DFT results

We ran DFT (r2SCAN) on KBiHf2O6 (R3) and found that its crystallographic density D<sub>x</sub> is 8.27 g/cm³, its energy above the convex hull of competing phases is -2 meV per atom and its cohesion energy is 6.17 eV atom⁻¹.

We ran DFT (PBEsol) on AuPbSb (P6<sub>3</sub>/mmc, #194) and found that its crystallographic density D<sub>x</sub> is 11.06 g/cm³ and its D(E<sub>F</sub>) is 0.177 per eV per atom.

When PbSn<sub>2</sub>O<sub>6</sub> (Cm, #8) is calculated with DFT (r2SCAN), the crystallographic density D<sub>x</sub> is 7.45 g/cm³, the energy above the convex hull of competing phases is 69 meV per atom and the cohesion energy is 4.43 eV atom⁻¹.

When BaAuSeF (Cmme, #67) is calculated with r2SCAN+rVV10, the crystallographic density D<sub>x</sub> is 7.77 g/cm³, the energy above the convex hull of competing phases is -42 meV per atom and the cohesion energy is 4.66 eV atom⁻¹.

When TlTaS<sub>2</sub> (P6<sub>3</sub>/mmc, #194) is calculated with DFT (PBEsol), the crystallographic density D<sub>x</sub> is 9.34 g/cm³ and the D(E<sub>F</sub>) is 0.37 per eV per atom.

We ran r2SCAN+rVV10 on RbSrCl3 (Pnma) and found that its crystallographic density D<sub>x</sub> is 2.84 g/cm³, its energy above the convex hull of competing phases is 33 meV per atom and its cohesion energy is 4.00 eV atom⁻¹.

When BaCuIrS<sub>3</sub> (Cmcm, #63) is calculated with DFT (r2SCAN), the crystallographic density D<sub>x</sub> is 6.89 g/cm³, the energy above the convex hull of competing phases is 149 meV per atom and the cohesion energy is 4.60 eV atom⁻¹.

We ran r2SCAN+rVV10 on Ba3NbAs3O (Pnma) and found that its crystallographic density D<sub>x</sub> is 4.89 g/cm³, its energy above the convex hull of competing phases is -49 meV per atom and its cohesion energy is 4.88 eV atom⁻¹.